| formula | system | method | remark | effective screening length of the electrodes [angstrom] |
|---|---|---|---|---|
| short-circuited W(110)/Pca2_1-Hf0.5Zr0.5O2(001)/W(110) heterostructure | 8 cation planes thick, ordered alloy, bcc W strained to fit the film, abrupt single-domain model, polarization counted from cubic fluorite, with W in place of all the outermost cations and 1 O added for each outermost cation at its top interface, at the bottom electrode | r²SCAN+rVV10 | this method missed its lab check; includes any change in the interface's bonding | -0.042 |